Calculations on the (001) face of Sr-Ca compound Sr₅Ca₂ (C2/m, no. 12) (9.1 Å thick film) with r2SCAN+D4 yield a D(E) averaged from about 0.2 eV below to about 0.2 eV above EF of 1.278 states/eV per atom.

Calculations on the (110) face of Fe-Co-Ni compound FeCoNi₃ (I4mm, no. 107) (6.9 Å thick film) with PBEsol yield a D(E) averaged from about 0.2 eV below to about 0.2 eV above EF of 1.330 states/eV per atom, a spin polarisation near the Fermi level of -74.06 % and a largest single-site spin moment (m_max) of 2.943 μ_B.